Within r2SCAN+rVV10, the reaction Ru(tmm)(CO)3 → Ru(tmm)(CO)2* + CO* (Ru(tmm)(CO)3 = tricarbonyl(trimethylenemethane)ruthenium) at a full inhibitor layer of 3-hexyne (bound by hexyne → C6H9* + ½ H2; 3.2 per nm²) on clean (0001) facet of Ru (A = 1.57 nm² per cell) is found to have a smaller reactive Ru-C separation at the transition state of 2.99 Å and a larger reactive Ru-C separation at the transition state of 3.23 Å. A surface Mo atom (bonded to 10 Mo, and to 2 C of the adsorbate; level with the adsorbate-free surface's top heavy atom) beside intact adsorbed W(CO)6 on uncovered (110) face of molybdenum (at a coverage of 0.89/nm²) was studied in PBEsol ΔSCF on r2SCAN+rVV10 geometries (remark: its lab check passed, but had no case like this; partly dissociated, with a bond stretched by over 18%), where its Mo 3d5/2 XPS peak position on a Fermi-referenced binding-energy scale calibrated with one measured line equals 227.58 eV and its Mo 3d5/2 CLS relative to the substrate component equals -0.32 eV. Within DFT (LDA), an AbbA CbA-stacked antiparallel heterobilayer of SnS<sub>2</sub> on GaS (stacking listed bottom to top, anions in uppercase, layers strained to a common in-plane lattice constant) (remark: not checked against measurements) is found to have an E<sub>rel</sub> (reference stacking: AbbA BaC) of -1.48 meV per unit cell, a d<sub>int</sub> (distance between the layers' facing atomic planes) of 2.885 Å, a potential step (top vacuum minus bottom vacuum) of -45.8 mV, a rigid-layer shear mode frequency of 19.8 cm^-1 and a rigid-layer LBM frequency of 31.0 cm^-1. Within PBEsol ΔSCF on HSE06 geometries, a Si atom (bonded to 3 O at 1.64 Å and 1 Si at 2.43 Å; 1.4 Å into the amorphous SiO2 from the interface) in a stack of SiO<sub>2</sub>-covered Si(001) (model #3) (remark: atoms' shifts narrowly missed their lab check; one small model of the interface; the frozen core made Si's shifts 12% too large in test molecules; includes this model's interface dipole) is found to have a Si 2p core-level shift with respect to the mean binding energy in the silicon interior of 2.85 eV, an initial-state Si 2p core-level shift with respect to the average line position in the Si interior of 1.66 eV and a Si 2p binding-energy shift due to final-state effects (reference: average line inside the silicon) of 1.19 eV. Within ωB97M-V/C-PCM//B3LYP-D4, Si-H bond cleavage in Si(GeH<sub>3</sub>)(SiH<sub>3</sub>)<sub>2</sub>-H (SiGe cluster model) by aqueous HF (1 M etchant, 3 more waters treated explicitly, associative channel) (remark: this method missed its lab check; the change with temperature is unreliable) is found to have a lg(k/s⁻¹) per bond from Eyring theory at 80 °C and c(etchant) = 1 mol/L of -3.7. the gas-phase reaction RuO4 + cyclo[NHSiH2NHSiH2] → RuO3(cyclo[NSiH2NHSiH2])(OH) (second reactant: a molecular model of a silazane ring of two Si; surface modeled: silicon nitride) was studied in CCSD(T)//ωB97X-D3(BJ) (remark: not checked against measurements; a structure keeps a stray imaginary mode; a species has a lower, rearranged form), where its ΔH<sub>rxn</sub> at 298 K equals 89.0 kJ/mol. The (101) surface of VAl3 [I4/mmm] (outer planes as cut: V/Al/Al/Al at depths of 0.0/0.9/1.7/2.6 Å, axes: 3.8 × 3.8 × 8.3 Å) was studied in RPBE//rev-vdW-DF2 (remark: not checked against measurements), where its surface energy γ (at mid-range chemical potentials) equals 2.52 J/m2. A free-standing 0.99 nm thick (110) film of CuAl2 [I4/mcm] (9 atomic layers, both faces Al-terminated and cut 1.35 Å above the next Al layer, with 4.9 F atoms/nm² adsorbed in an ordered layer on the top face) was studied in RPBE on rescaled r2SCAN geometries, where its electronic density of states D(E<sub>F</sub>) per atom of the conducting material equals 0.381 states/(eV atom). Within LAK on r2SCAN geometries, Zn-doped GaN (P63mc, 1.39% of Ga sites substituted, 6.1×10²⁰ cm⁻³) (regularly spaced neutral dopants, constrained to the pristine r2SCAN cell, no SO coupling) (remark: not checked against measurements; the mass is rough, as the band is strongly mixed) is found to have a ratio of doped to pristine band group velocity at the Fermi level, with supercell folding corrected for of 0.85. The reaction Ru(tmm)(CO)3 → Ru(tmm)(CO)2* + CO (Ru(tmm)(CO)3 = tricarbonyl(trimethylenemethane)ruthenium) at a full inhibitor layer of butyltrihydroxysilane (bound by Si(nBu)(OH)3 + H* → SiC4H11O2* + H2O; 2.8 per nm²) on amorphous SiO<sub>2</sub> surface bearing 4.1 OH groups per nm² (at a gas pressure of 10 Pa, in a 1.45 nm² simulation cell) was studied in transition-state theory on rev-vdW-DF2//r2SCAN+rVV10 (remark: not checked against measurements; from a constrained structure, not a true saddle; one patch of a glass that a learned potential made; the slab has a lower form; with estimated vibrations), where its base-10 logarithm of the unimolecular rate constant from the adsorbed state in s⁻¹ at 250 °C equals -22.0. interstitial H near the interface of nitrided SiO2 on 4H-SiC(11-20) (3.8 Å inside a-SiO<sub>2</sub> from interface 2, coordinated by 1 N (q = +1) or 1 Si (q = -1)) was studied in TASK (remark: one site in one model; its depth differs with its charge; the same calculation in HSE06 missed its lab check), where its effective correlation energy U (negative for negative-U behavior), charge state 0 equals -2.68 eV. an unsupported (001) nanosheet of 6 cation layers taken from the θ polymorph of Al<sub>2</sub>O<sub>3</sub> (C2/m) (indices based on a 11.8 × 2.9 × 5.6 Å unit cell, 2×1 supercell, coverage of 3 H<sub>2</sub>O per 34 Å² on each side) was studied in r2SCAN on r2SCAN+rVV10 geometries (remark: the same calculation in r2SCAN+rVV10 missed its lab check), where its surface energy γ (mean of both faces, relative to the crystal and free H2O at 0 K) equals -0.49 J/m2 and its binding energy per adsorbed H<sub>2</sub>O relative to the pristine film (negative for favorable binding) equals -2.131 eV.